Computed values

Within r²SCAN+rVV10, monoclinic Ba4N2I (space group #10) is found to have a shear modulus of 12 GPa and a Young modulus of 32 GPa.

tetragonal Al4LiCsSb2Te4 (space group #119) was studied in HSE06, where its calculated smallest valence-to-conduction band separation at the same k-point equals 1.78 eV and its calculated E_g (with SOC) equals 1.59 eV.

Within r²SCAN+rVV10, CsYO2 (space group R-3m) is found to have a shear modulus of 49 GPa and a Young modulus of 125 GPa.

Within PBEsol, tetragonal SnHgAg2Te4 (space group #111) is found to have a bulk modulus K of 45 GPa.

Ta4Ru2Rh7Pt7 (space group P4/mmm) was studied in r2SCAN, where its magnetization M equals 0.00 μ_B/atom.

orthorhombic Ga2Se3 (space group Imm2) was studied in HSE06, where its calculated bandgap equals 1.59 eV. In the lab, Ga2Se3 (β, Cc) shows a band gap of 2.04 eV (77 K, indirect, electroabsorption).

Within r2SCAN, SrMgTe2 (space group R-3m) is found to have a shear modulus of 23 GPa and a Young modulus of 58 GPa.

The (021) surface of Ti3MoN4 (space group Cmmm) was studied in r2SCAN, where its γ_surf equals 1.33 J/m2.

Within rev-vdW-DF2, triclinic C11SF24 (space group #1) is found to have a magnetization M of 0.00 μ_B/atom.

tetragonal Al17Zn6AgO32 (space group #111) was studied in r2SCAN, where its bulk modulus K equals 210 GPa.

Within r2SCAN, Sr5Ru3H16 (space group R3m) is found to have a magnetization M of 0.00 μ_B/atom.

Within r²SCAN+U+rVV10, rhombohedral Mo2Ta2Ni6O17 (space group #155) is found to have a max. atomic moment of 1.70 μ_B, a net magnetization of 0.00 T and a magnetic energy difference ΔE = E_other − E_FM (lowest-energy other order) of -14 meV per magnetic atom.

GeSi3C4 (space group P63mc) was studied in DD-RSH-CAM with spin-orbit coupling, where its calculated lowest direct band-to-band transition energy minus band gap in DD-RSH-CAM equals 0.00 eV.

Within r²SCAN+rVV10, Y3N2 (space group R-3m) (remark: the magnetic order is undecided) is found to have a magnetization M of 0.03 μ_B/atom.

trigonal Al35Si2P35 (space group #156) was studied in the study of doping limits (r²SCAN, against HSE06's band edges), where its E_F − E_V at the p-type doping limit equals 1.10 eV, its n-type doping limit below the conduction band minimum equals 0.37 eV and its lower of the n-type and p-type doping limits equals 0.37 eV.

Within r²SCAN+rVV10, monoclinic SnCs2Se2S (space group #12) is found to have an average volume per atom of 37.8 Å^3/atom.

Within r2SCAN, rhombohedral Y2Si2Sb (space group #166) is found to have a calculated bandgap of 0.00 eV.

Within r2SCAN, Pd5Hg (space group Cm) is found to have a bulk modulus K of 164 GPa.

Within r²SCAN+rVV10, cubic GaY4Se8 (space group #216) is found to have a theoretical density of 4.77 g/cc, an energy relative to competing phases of 168 meV/atom, a cohesive energy per atom of 4.89 eV per atom and a density of states at the Fermi energy of 0.57 per eV per atom.

Within r²SCAN+rVV10, BaRh2Se4 (space group Pmmn) is found to have a formation energy of -1.00 eV per atom.

Within r2SCAN, MoRuB8 (space group Pmma) is found to have a formation energy of -0.19 eV per atom.

tetragonal Na5LiO10S2 (space group #107) was studied in r2SCAN, where its theoretical density equals 2.59 g/cc and its cohesive energy per atom equals 4.09 eV per atom.

tetragonal perovskite SnTiO3 was studied in r²SCAN+U, where its formation energy equals -2.47 eV per atom.

triclinic Rb3Ba5TiNb2VO17 (space group #1) was studied in r2SCAN, where its average volume per atom equals 17.9 Å^3/atom.